Computed values

When solute Ir atoms in Ta (space group P4$_2$/mnm, no. 136) is calculated with RPBE on r²SCAN geometries (remark: the same calculation in r2SCAN missed its lab check), the Q$_{int}$ (equilibrium, from the most stable site) is 4.27 eV.

We ran HSE06 on the complex formed by interstitial O and Mg incorporated on the Si sublattice in β-Si$_3$N$_4$ (space group P6$_3$/m, no. 176) (charge -1, spin 1/2, about Cs symmetry, nucleus: N with 3 Si at 1.74 Å, 2.97 Å from the atom with the most spin) and found that its smallest-magnitude principal value of the ¹⁴N hyperfine tensor is -0.30 MHz, its ¹⁴N HFC principal value A$_{ii}$ (second largest in magnitude) is -0.33 MHz, its principal ¹⁴N hyperfine coupling constant of largest magnitude is 2.52 MHz and its core-polarization contribution to the ¹⁴N isotropic hyperfine coupling constant is -0.81 MHz.

We ran r²SCAN on HSE06 geometries on Mn on Zr's site in monoclinic ZrO2 (space group P21/c) (charge 0, spin 3/2, about C1 symmetry, nucleus: Zr with 7 O at 2.04 to 2.26 Å, 3.12 Å from the atom with the most spin) and found that its Voronoi atomic spin population ρ is 0.004 electrons.

We ran PBEsol (partly with r²SCAN force constants) + T-matrix and Boltzmann transport on B on P's site in zinc-blende AlP (space group F-43m) (neutral, 2 unpaired electrons) (remark: the same calculation in r2SCAN missed its lab check; leaves out scattering by the defect's spin or reorientation; rough, as its electronic state depends on the k-points) and found that its κ$_{lat}$(300 K) at a defect concentration of 1×10¹⁷ cm⁻³ is 82.3 W/m·K, its lattice thermal conductivity (LTC) with 1 × 10^18 defects/cm^3 at room temperature is 79.6 W/m·K, its lattice thermal conductivity κ$_l$ (300 K, 1e19 defects/cm³) is 65.3 W/m·K, its lattice thermal conductivity (LTC) with 1 × 10^20 defects/cm^3 at room temperature is 34.7 W/m·K and its phonon thermal conductivity at room temperature and a defect density of 1 × 10²¹ cm⁻³ is 11.9 W/m·K.

When the reaction Si-O-H* + Ti(OMe)4 → Si-O-Ti(OMe)3* + MeOH (next cycle's ligand exchange; following O-H* + SiCl4 → O-SiCl3* + HCl and then O-SiCl3* + H2O → O-SiCl2(OH)* + HCl and then O-SiCl2(OH)* + H2O → O-SiCl(OH)2* + HCl and then O-SiCl(OH)2* + H2O → O-Si(OH)3* + HCl; the grafted Si is bonded to one O of the surface) on α-cristobalite SiO$_2$(101) surface with 4.9 single silanol groups/nm² (in-plane supercell area of 1.63 nm²) is calculated with r²SCAN+rVV10, the position of the slab's highest filled level on the vacuum scale prior to the reaction step is -7.95 eV, the E$_{LUMO}$ of the slab vs. vacuum (before the step) is -1.39 eV and the change in outward dipole moment per cell from the initial surface to the transition state is -0.07 e Å.

When solid Ga(CH2SiMe3)3 (CH2SiMe3 has SMILES C[Si](C)(C)[CH2-]) (hypothetical molecular crystal built by substitution into the In analogue's structure, P$\bar{1}$, 2 f.u. per primitive cell) is calculated with r²SCAN+rVV10//rev-vdW-DF2 (remark: the same calculation in rev-vdW-DF2 missed its lab check on differences between like compounds), the ΔH$_{subl}$ at T = 298 K is 102.7 kJ mol⁻¹.

When an O atom (neighbours Zn at 2.06 Å (which has 4 O), In at 2.12 Å (5 O), In at 2.17 Å (6 O), In at 2.37 Å (6 O)) in amorphous In-Zn-O with In:Zn = 2:1 (non-defective cell, melt-quench realization 6) is calculated with r2SCAN (remark: not checked against measurements; a learned potential made the glass), the O 1s XPS binding energy shift (initial-state approximation) referenced to the mean of all O sites in the defect-free film is -0.36 eV.

When Mg on Si's site next to Mg on Si's site in 4H-SiC (space group P63mc) (4H polytype, charge 0, spin 2, on the hexagonal site of Si and the quasi-cubic site of Si, about C1 symmetry, nucleus: Mg with 4 C at 2.05 to 2.15 Å, part of the defect, 2.09 Å from the atom with the most spin) is calculated with HSE06 (remark: a state with opposed spins is lower; the ground state is unsure; the isotropic part lacks core polarization), the principal value of A(²⁵Mg) with the lowest magnitude is 1.72 MHz, the magnesium-25 hyperfine interaction along the principal axis of second-strongest coupling is 3.11 MHz and the principal value of A(²⁵Mg) with the greatest magnitude is 4.47 MHz.

When a C atom (in C2H5Zn; bonded to 2 H, C and Zn) of reacted ZnEt2 (split into C2H5Zn (on Ge) and C2H5 (on Si)) on bare Si0.5Ge0.5(100), with buckled dimers (p(2×2)) (coverage 0.82 per nm²) is calculated with r²SCAN+rVV10 (remark: one random arrangement of the alloy; other products may be lower), the length of the C–H bond is 1.09 Å, the C–C bond length is 1.53 Å, the length of the C–Zn bond is 1.94 Å and the height relative to the topmost heavy atom of the surface before adsorption is 2.8 Å.

We ran r2SCAN on a Zn atom (bonded to 4 O; 2.34 Å from the defect) at interstitial H (charge -1; as a hydroxyl; nearest metals Zn at 2.3 Å, Zn at 2.4 Å, In at 2.5 Å, Zn at 2.7 Å and Ga at 2.8 Å) in amorphous In-Ga-Zn-O (In:Ga:Zn = 5:1:3) (remark: such values missed their lab check; a learned potential made the glass; the structure isn't a minimum in HSE06; it may ionize in a larger cell; metals trap two of the electrons, and in HSE06 such forms are almost never as stable as charge +1; includes a lasting rearrangement of the glass) and found that its ⁶⁷Zn quadrupolar coupling constant C_Q is 20.6 MHz and its EFG tensor asymmetry is 0.73.

When a Hf atom (bonded to 6 O at 2.03 to 2.24 Å and 1 Si at 3.08 Å; 2.1 Å from the defect's centre; 1.0 Å into the monoclinic HfO2 from the interface) at an O vacancy (charge 0; 0.6 Å into the amorphous SiO2 from the interface) in a stack of (001)-oriented monoclinic HfO$_2$ on amorphous SiO$_2$ is calculated with HSE06 (remark: one small model of the interface), the hafnium partial atomic charge (IAO scheme, ground state) is 1.51 e.

We ran optB88-vdW//rev-vdW-DF2 on a C$_2$H$_5$ adlayer on the Al/Cu-terminated (101) surface of θ-CuAl$_2$ (in-plane cell area 1.41 nm²) (remark: not checked against measurements) and found that its adlayer formation energy per adsorbate at 7.1/nm², with gaseous CH$_4$ and H$_2$ as reference states is 1.21 eV.

We ran HSE06 on O interstitial near the a-Al$_2$O$_3$/β-Ga$_2$O$_3$($\bar{2}$01) interface (3.1 Å into the amorphous Al2O3 from interface 1, bonded to 2 Al + 1 O at charge +2, bonded to 3 Al at charge -2, Fermi level at the VBM of β-Ga2O3, against O2 molecules) (remark: one site in one model; its depth differs with its charge; not checked against measurements) and found that its formation energy for a defect charge of +2 is -1.87 eV, its formation energy for a defect charge of +1 is -0.80 eV and its formation energy for a defect charge of -1 is 4.68 eV.

When the surface step WOCl$_4$* + H* → WOCl$_3$* + HCl* on Si-terminated tetragonal WSi$_2$(112) with 7.2 H per nm² already adsorbed (in-plane cell area 1.24 nm²) is calculated with r²SCAN+rVV10//rev-vdW-DF2 (remark: the same calculation in rev-vdW-DF2 missed its lab check on clean surfaces' barriers; the layer rearranges into a higher form than its reference, and a lower one may exist; the barrier may be too high, as the path starts above the reactants' lowest state; the barrier may be too low, as DFT didn't follow the whole path; DFT didn't follow the whole path; further bonds break past the saddle), the energy barrier measured from the isolated adsorbed reactants is 2.21 eV.

We ran r²SCAN with a full core hole on a hydroxyl's O at interstitial H (charge +1) in amorphous In-Zn-O with In:Zn = 1:2 (remark: such values missed their lab check; a learned potential made the glass; some sites aren't minima in HSE06; some sites include a lasting rearrangement of the glass) and found that its mean O K-edge XAS centroid shift over 27 sites, relative to the same atom in the defect-free structure is 0.97 eV, its shift in the center of gravity of the O K-edge absorption spectrum relative to the same atom in the defect-free structure, lowest value among 27 sites is 0.61 eV, its defect-induced shift of the O K-edge XAS centroid for the same atom (highest of 27 sites) is 1.31 eV, its 1σ scatter of the O K-edge XAS center-of-gravity shift over 27 sites is 0.18 eV, its mean O K-edge center-of-mass shift with respect to the defect-free structure at the same site, 3 sites bonded to 2 In is 0.89 eV and its defect-induced shift of the O K-edge XANES centroid for the same atom (mean of the 6 sites with 2 In + 1 Zn coordination) is 1.04 eV.

We ran r2SCAN on an O atom (bonded to 3 Ga; 3.15 Å from the defect) at an O vacancy holding two H (charge +2; as one H on metal and a hydroxyl; the missing O was bonded to 3 Ga; nearest metals Ga at 1.9 Å, Ga at 2.3 Å, Ga at 2.5 Å, Ga at 2.7 Å and Ga at 2.9 Å) in amorphous Ga$_2$O$_3$ (a-Ga$_2$O$_3$) (remark: not checked against measurements; a learned potential made the glass; without the cell's charged background, about 0.2 eV higher per unit of positive charge; with the core hole its sign may differ) and found that its O 1s XPS binding energy shift (initial-state approximation) referenced to the mean of all O sites in the defect-free film is -0.33 eV and its initial-state O 1s core-level shift (CLS) from the same atom's binding energy in the pristine structure is -0.17 eV.

We ran ωB97M-V/SMD//B3LYP-D4 with no outer waters on the aqueous equilibrium [TeF2(OH)2] + HF ⇌ [TeF3(OH)] + H2O (remark: not checked against measurements, and ωB97M-V/SMD's mean absolute error on binding constants is 9.3 log units) and found that its log K$_{eq}$ at 25 °C is 1.1 and its standard Gibbs free energy change for the reaction at 25 °C is -6.1 kJ mol⁻¹.

When a Ga atom (bonded to 5 O at 1.81 to 2.15 Å) in amorphous Ga-Zn-O with Ga:Zn = 1:1 (non-defective cell, melt-quench realization 8) is calculated with r²SCAN with semicore states (remark: such values missed their lab check; a learned potential made the glass), the ⁷¹Ga quadrupole coupling C_Q (eQV_zz/h) is 18.3 MHz.

When the complex formed by a N interstitial and Fe incorporated on the Ga sublattice in hexagonal GaN (total magnetic moment 4 μB for q = 0 and 3 μB for q = -1) is calculated with HSE06 (remark: such barriers missed their lab check, and real ones can be far lower), the E$_b$,n (classical, CC diagram, q = 0 before capture) is 0.01 eV, the Marcus activation energy for electron capture by the defect in charge state 0 is 0.01 eV and the Marcus activation energy for hole capture by the defect in charge state -1 is 2.27 eV.

We ran rev-vdW-DF2 on the reaction SiH3SiH2* → SiH3* + SiH2* on Ni-terminated δ-Ni2Si(100) (axes b < a < c) precovered with 13.4 Si per nm² (1.05 nm² cell) (remark: this method missed its lab check on clean surfaces' barriers; the surface itself rearranges) and found that its activation energy from the adsorbed reactant is 1.44 eV and its reverse E$_a$ relative to isolated adsorbed products is 1.82 eV.

We ran LAK on r²SCAN geometries on an In atom (bonded to 5 O; 3.03 Å from the defect) at interstitial H (charge +1; as a hydroxyl; nearest metals Zn at 2.5 Å, In at 2.8 Å, In at 2.9 Å, In at 2.9 Å and In at 3.0 Å) in amorphous In-Ga-Zn-O (In:Ga:Zn = 10:1:1) (remark: such values missed their lab check, which had only other elements; a learned potential made the glass; the sign means little, as η is near 1) and found that its nuclear quadrupole interaction constant C_Q(¹¹⁵In) is -188 MHz.

We ran r²SCAN on HSE06 geometries on the complex formed by a Zn-on-Ga antisite and Sn incorporated on the Ga sublattice in indium gallium zinc oxide (InGaZnO$_4$) (space group P2/m, no. 10) (Ga and Zn ordered in rows, charge +1, spin 1/2, about C1 symmetry, nucleus: Zn with 4 O at 1.93 to 1.97 Å, 2.54 Å from the atom with the most spin) and found that its ⁶⁷Zn quadrupolar coupling constant C$_Q$ is -5.53 MHz and its Voronoi atomic spin population ρ is 0.025 electrons.

When the binding of neutral C$_6$H$_{15}$NO$_3$ to [Ti(OH)$_4$(H$_2$O)$_2$] in water yielding [Ti(C$_6$H$_{13}$NO$_3$)(OH)$_2$] and 4 H$_2$O (ligand, in any protonation state: triethanolamine) is calculated with ωB97M-V/SMD//B3LYP-D4 with 12 explicit outer waters (remark: not checked against measurements, and ωB97M-V/SMD's mean absolute error on binding constants is 2.5 log units), the log K$_{eq}$ at 25 °C is 11.4 and the standard Gibbs free energy change for the reaction at 25 °C is -65.3 kJ mol⁻¹.

When a freestanding (111)-oriented HfO$_2$ thin film 6 cation layers thick, cut from the ferroelectric orthorhombic Pca2_1 phase (polar axis c, 1 OH⁻ on the positive face and 1 H⁺ on the negative face, with 2 Y for Hf and 1 O vacancy per 45 Å² cell, dopants in the outermost cation layer at the negative face) is calculated with r²SCAN on r²SCAN+rVV10 geometries (remark: the same calculation in r2SCAN+rVV10 missed its lab check; includes a lasting rearrangement of the host), the segregation energy of Y dopants from mid-film sites (negative if energetically favourable) is -0.834 eV per Y.